According to DFT (PBEsol), PuF₃ [P6₃/mmc] (ε_[112̄0] = +1.6%, uniaxial) has a mean transverse strain ε_trans of -0.498 %.